Simulation summary

Within SCAN, Ba₂YTaO₆ (C2/m) (remark: doubtful) is found to have a hole mass (harmonic mean over directions) of 3.754 m_e.